Simulation summary

We ran DFT-HSE06 on chlorine replacing oxygen paired with silicon replacing aluminum in α-aluminium oxide (charge -1, spin 1/2, about C1 symmetry, nucleus: Si with 3 O at 1.84 to 2.03 Å, part of the defect and with the most spin) (remark: the isotropic part lacks core polarization) and found that its ²⁹Si HFC A_xx (principal value of smallest magnitude) is -747 MHz, its ²⁹Si principal hyperfine coupling constant (intermediate in magnitude) is -749 MHz and its largest-magnitude principal value of the ²⁹Si hyperfine tensor is -985 MHz.
When zinc replacing gallium paired with an interstitial lithium atom in ZB gallium(III) arsenide (net charge 0 e) is calculated with DFT-r2SCAN, the mean Bader charge per atom for 2 Ga atoms lying 5.9 Å from the defect center is 0.68 e.
When P trapped at a vacancy of Ir in IrSi (Pnma) (P next to 5 Ir, one Si atom moved from its own site to a site of Ir, including the vacancy's formation, P taken from P2 gas, removed Ir referred to the pure element) is calculated with DFT-r2SCAN (remark: not checked against measurements), the E_sol (no ZPE) is 1.00 eV and the heat of solution with zero-point correction is 1.05 eV.
When rhenium replacing gallium in zinc-blende gallium(III) phosphide (F-43m, No. 216) (spin-polarized, total moment 1 μB at charge state +1 and 0 μB at charge state 0) is calculated with DD-r2SCAN (remark: such barriers missed their lab check, and real ones can be far lower), the Marcus barrier for valence-band hole capture by the 0 charge state is 0.30 eV.
When erbium replacing carbon in 4H-carborundum (P63mc, No. 186) (4H, C k site, +3 charge state, off-center Er, resembling a vacancy–interstitial pair) is calculated with r2SCAN + T-matrix (remark: not checked against measurements; the defect's scattering is probably a little low; a charged defect's resonance can depend on the cell's size), the frequency of the lowest phonon-scattering resonance, sharp or broad, determined from scattering phase shifts is 2.8 THz.
We ran DFT-HSE06 on rhodium replacing germanium in rutile germanium oxide (charge +1, spin 1, about D2h symmetry, nucleus: Ge with 6 O at 1.85 to 1.91 Å, 2.93 Å from the atom with the most spin, mean of 2 alike) (remark: the isotropic part lacks core polarization) and found that its ⁷³Ge principal hyperfine coupling constant of smallest magnitude is 3.14 MHz, its ⁷³Ge principal hyperfine coupling constant of intermediate magnitude is 3.26 MHz and its largest-magnitude principal value of the ⁷³Ge hyperfine tensor is 3.34 MHz.
We ran ωB97M-V//ωB97X-D3(BJ) on the gas-phase abstraction SiH2I2 + NH2 → SiHI2 + NH3 (remark: this method missed its lab check on activation energies) and found that its enthalpy of the doublet transition state relative to the separated reactants at 298 K is 9.0 kJ/mol.
We ran r2SCAN+rVV10 on the reaction Si-Si + H2 → Si-H + H-Si of one molecule with one Si-Si bond in amorphous Si44O66 (SiOₓ, x = 1.5) (one 2.36 Å Si–Si bond selected for low transition-state and low product energies, attacked Si with 2 O and 2 Si neighbours, leaving Si with 2 O and 2 Si neighbours at 100°, 101° and 108° to the bond) (remark: this method missed its lab check on reaction energies; the glass is a bond-switching model) and found that its ΔG_rxn (25 °C, each gas at 1 bar) is -0.29 eV, its ΔG_rxn (400 °C, each gas at 1 bar) is 0.21 eV and its ΔG_rxn (900 °C, each gas at 1 bar) is 0.88 eV.
We ran DFT-HSE06 on chlorine replacing oxygen paired with nitrogen replacing oxygen in cuprite dicopper oxide (lowest formation energy configuration for each q) (remark: the supercell may bias an open shell's anisotropy; not checked against measurements) and found that its E_f(strained) − E_f(unstrained) for q = +1 at E_F = E_VBM, hydrostatic ΔV/V_0 = -1.5% is 159 meV, its E_f(strained) − E_f(unstrained) for q = +1 at E_F = E_VBM, hydrostatic ΔV/V_0 = +1.5% is -174 meV, its formation energy shift for q = +1 at E_F = E_V under -2% in-plane biaxial strain on (001), energetically preferred orientation is 71 meV, its formation energy shift for q = +1 at E_F = E_V under +2% in-plane biaxial strain on (001), energetically preferred orientation is 5 meV, its E_form(ε = -1%) − E_form(ε = 0), uniaxial σ ∥ [110], q = +1, E_F = E_V, lowest-energy orientation is 19 meV and its E_form(ε = +1%) − E_form(ε = 0), uniaxial σ ∥ [110], q = +1, E_F = E_V, lowest-energy orientation is -11 meV.
When calcium replacing dysprosium in Dy2O3 (dysprosium(III) oxide) (Ia-3, No. 206) (lattice site of multiplicity 8 and Wyckoff letter a, bonded to 6 O, bond lengths averaging 2.28 Å) is calculated with DFT-r2SCAN, the QTAIM charge of the Ca atom with the defect in the +1 charge state is 1.59 e.
When the band of the antisymmetric deformation of CH3 bonded to Al and Rh (one mode per cell) at the reacting site after the step AlMe3 → AlMe2* + Me* on bare (111)-oriented Rh (slab model with a cell area of 1.0 nm²) is calculated with rev-vdW-DF2 (remark: not checked against measurements; the product may have lower forms), the integrated IR absorption intensity per cell, polarised along the surface normal is 0.0 km/mol.
We ran r2SCAN ΔSCF on r2SCAN+rVV10 geometries on a P atom (in C4H12N2P; bonded to 2 N, and to O of the surface) of the adsorbed product of the step O-H* + P(NMe2)3 → O-P(NMe2)2* + HNMe2 on α-cristobalite SiO2 (101) with silanol number α_OH = 4.9 nm⁻² (single silanols) (areal coverage of 0.61 per square nanometer) (remark: not checked against measurements; the product may have lower forms) and found that its core-level P 2p3/2 binding-energy shift (relative to P bonded to 3 N in gaseous P(NMe2)3) is 1.43 eV, its initial-state part of the P 2p3/2 shift (relative to P bonded to 3 N in gaseous P(NMe2)3) is 1.96 eV and its final-state (screening) part of the P 2p3/2 shift (relative to P bonded to 3 N in gaseous P(NMe2)3) is -0.53 eV.
When interstitial He at the 90° Shockley partial in Ge (Fd-3m) (Burgers vector 1/6⟨112⟩, line along ⟨110⟩, glide plane (111), core structure: glide set, with the double-period reconstruction, one defect per 16.1 Å of line) is calculated with HSE06 on r2SCAN geometries (remark: the same calculation in r2SCAN missed its lab check in Si; an electronic state is unsure), the defect–dislocation binding energy at E_F = E_V + 0.04 eV, positive for attraction is 0.44 eV and the defect–dislocation binding energy at E_F = E_V + 0.61 eV, positive for attraction is 0.44 eV.
We ran r2SCAN+rVV10 on the band of the C-C stretch of CH bonded to two C, Ir and Pt (mixed with the C-C stretch of CH bonded to two C and Pt; bend of CH bonded to two C, Ir and Pt; one mode per cell) at the reacting site after the step Pt(MeCp)Me3 → C9H15Pt* + H* (Pt(MeCp)Me3 dissociates at a C-H bond of the ring's methyl) on Ir(111) covered by a quarter monolayer of fcc-hollow O in a (2×2) structure (slab model with a cell area of 1.0 nm²) (remark: such values missed their lab check in r2SCAN+rVV10; the product may have lower forms) and found that its harmonic frequency is 1309 cm-1 and its harmonic frequency with H replaced by D is 1266 cm-1.
We ran transition-state theory on r2SCAN+rVV10 on the reaction Cl* + H* → HCl(g) (recombinative desorption) at two top atoms that face each other across a trough (Ga-Cl and Sb-H) on otherwise adsorbate-free GaSb(110) surface (1.58 nm² simulation cell) (remark: this method missed its lab check on barriers; the products lie above the transition state) and found that its log10 of the rate coefficient for crossing the barrier, in s⁻¹, at 400 °C is 9.3, its log10 of the rate coefficient for crossing the barrier, in s⁻¹, at 550 °C is 9.9 and its log10 of the rate coefficient for crossing the barrier, in s⁻¹, at 700 °C is 10.4.
When an N atom (bonded to 1 H at 1.01 Å and 2 Si at 1.71 to 1.75 Å; 5.1 Å from the defect's centre; 2.9 Å into the amorphous Si3N4 from the other interface) at an N vacancy (charge -1; 5.8 Å into the amorphous Si3N4 from the interface) in a stack of SiO2/Si3N4 stack is calculated with r2SCAN ΔSCF on HSE06 geometries (remark: atoms' shifts narrowly missed their lab check; one small model of the interface; a lower structure may be missing), the E_B(N 1s, with defect) − E_B(N 1s, same atom without defect) is -0.17 eV.
When a C atom (in C6H16HfN2; bonded to 3 H and C; one of 2 alike) of the adsorbed product of the step O-H* + O-Hf(NEtMe)3* → (O)2Hf(NEtMe)2* + HNEtMe (earlier: Hf(NEtMe)4 binds at O-H and loses NEtMe as HNEtMe) on amorphous Ta2O5 with 4.7 OH per nm² (coverage 0.79 per nm²) is calculated with r2SCAN ΔSCF on r2SCAN+rVV10 geometries (remark: its lab check passed, but had no case like this; one small patch, and a learned potential made the glass; the surface is metastable, as it has a lower form; the product may have lower forms), the BE(C 1s) relative to E_vac of the surface prior to adsorption (single-line experimental calibration) is 289.42 eV.
When carbon replacing oxygen in monoclinic gallia (charge -1, spin 1/2, on the O site with 3 Ga at a mean 1.87 Å, about Cs symmetry, nucleus: Ga with 6 O at 1.94 to 2.12 Å, 3.43 Å from the atom with the most spin) is calculated with r2SCAN on HSE06 geometries, the e²qQ/h for ⁶⁹Ga is 13.2 MHz and the Voronoi spin population of the atom is 0.000 electrons.
We ran rev-vdW-DF2 on an ordered monolayer of the alkyne C20H38 (C-H* + R-C≡CH → C-CH=CHR*, R = octadecyl) on diamond(111) with complete H termination of the top C atoms, one H each (molecular coverage 5.21 nm⁻², 2 per periodic cell) and found that its gauche defect count of the molecular tails is 0 per cell, its mean molecule–substrate bond count is 1 per molecule and its mean bond length from the molecule's C to the surface's C is 1.53 Å.
When the etch step SF6(g) → 3 F (each on 1 Al) + SF3 (on 1 N) (SF6 breaking its S-F bond) on AlN(10-10) (clean surface) (lateral cell size: 0.93 nm²) is calculated with r2SCAN+rVV10, the change in outward dipole moment per cell from the initial surface to the adsorbed products is -0.73 e Å.
When the protonolysis reaction Sn(CH3)4(g) + N2H4(g) → Sn(NH2NH)(CH3)3(g) + CH4(g) is calculated with PBE0-D3(BJ)//ωB97X-D3(BJ) (remark: the same calculation in ωB97M-V missed its lab check on activation energies), the activation enthalpy ΔH‡ at 298 K for the singlet pathway from isolated reactants is 156.0 kJ/mol.
When silicon replacing lanthanum paired with strontium replacing lanthanum in A-lanthanum(III) oxide (charge +1, spin 1/2, about C1 symmetry, nucleus: Si with 4 O at 1.65 to 1.67 Å, part of the defect, 3.4 Å from the atom with the most spin) is calculated with DFT-HSE06 (remark: a lower, rearranged state exists; the isotropic part lacks core polarization), the ²⁹Si Fermi contact term is 2.68 MHz and the anisotropic HF interaction constant b for ²⁹Si (defined by A∥ = a + 2b) is -0.43 MHz.
We ran PBEsol ΔSCF on r2SCAN+rVV10 geometries on a C atom (bonded to 2 H, C and P) of intact adsorbed BuPO3H2 on bare Cu(111) (coverage 0.67 per nm²) (remark: not checked against measurements) and found that its core-level C 1s binding-energy shift (relative to C bonded to 2 H, C and P in gaseous BuPO3H2, after adding the adsorbate-free surface's work function) is -0.94 eV.
We ran harmonic transition-state theory on RPBE//rev-vdW-DF2 on MoO2Br2* → MoOBr2* + O* on the Si-terminated Mo3Si(110) surface with 3.7 N(CH3)2/nm² preadsorbed (periodic surface cell of 1.35 square nanometres) (remark: the layer rearranges into a higher form than its reference, and a lower one may exist; the search may have missed a lower arrangement of the layer; may be too fast, as any rise to the separated fragments isn't counted) and found that its log10 γ (reaction probability per gas-phase collision with the surface, no blocking by the layer, 300 °C) is -15.6.